DFT results

## NiAs-type niobium(II) sulfide
DFT (r2SCAN) results
spin polarisation of the current, negative for the minority spin: 0.0 %
lowest plasma frequency of any direction: 6.17 eV
highest plasma frequency of any direction: 6.45 eV
resistivity times mean free path: 7.9 10⁻¹⁶ Ω m²
product of resistivity and mean free path along the best axis: 7.6 10⁻¹⁶ Ω m²
resistivity times mean free path, along the worst axis: 8.5 10⁻¹⁶ Ω m²

## Au2CuAl in Fm-3m
r²SCAN, from the optical spectrum results
plasma energy of the free electrons: 9.13 eV

## hexagonal Ga3Ir2PdTi3 in P-62m, #189
DFT (r2SCAN) results
energy above competing phases: -25 meV/atom

## trigonal LaLiS2 in P3m1, #156
hybrid DFT (HSE06) results
calculated band gap: 3.8 eV

## monoclinic PtSSe in P2/m, #10
r²SCAN+rVV10 results
formation energy: -0.4 eV/atom

## tetragonal lithium aluminium chloride (LiAlCl4) in I-4, #82
DFT (LDA) results
depth of absorption at 30.4 nm by TDDFT: 479.3 nm
depth of absorption at 58.4 nm by TDDFT: 13.6 nm
reflectance at 30.4 nm by TDDFT: 0.24 %
reflectance at 58.4 nm by TDDFT: 6.5 %
depth of absorption at 30.4 nm over that at 58.4 nm: 35.2

## orthorhombic Ge2Na3O7Sc in Pnma, #62
DFT (r2SCAN) results
density: 3.55 g/cm³
energy above competing phases: 19 meV/atom
cohesive energy: 4.99 eV/atom

## monoclinic BN5Na4 in P2/m, #10
DFT (r2SCAN) results
formation energy: -0.4 eV/atom